First-principles data

Q: What does r2SCAN+U give for CuNi4O5 (space group C2/m)?
A: The total magnetic moment per atom is 0.00 μ_B/atom.

Q: What does HSE06 give for MgZn2O3 (space group #186)?
A: The total magnetic moment per atom is 0.00 μ_B/atom.